ZnGeN2 (zinc germanium nitride) (#14), uniaxial strain ε = +2% along [100] | HSE06@PBE | calculated band gap 2.72 eV; vs experiment: unstrained ZnGeN2 (orthorhombic, Pna21): band gap = 3.3 eV
B6N5Sb (Cm) | SevenNet-l3i5 (machine-learned potential) (remark: doubtful: it includes the strain energy of another functional's geometry) | energy of formation -0.72 eV/atom
NiPtSi2 (#4), under biaxial strain of +3% in the (001) plane | PBEsol | volume 13.6 Å³/atom
Al4Co3Ga3 (#229) | PBE | energy of formation -0.25 eV/atom